Computed values

Crystal & Case & Method & Remark & Stable charge with the Fermi level at the VBM of amorphous HfO2 [e] & Stable charge with the Fermi level at the CBM of amorphous HfO2 [e] \\
\hline
interstitial hydrogen near the interface between amorphous HfO$_{2}$ and the underlying amorphous SiO$_{2}$ & 2.3 Å into the amorphous SiO2 from interface 2, bonded to 1 O at charge +1, bonded to 1 Si at charge -1 & HISS & one site in one model; shallow levels aren't counted; its depth differs with its charge & 1 & -1 \\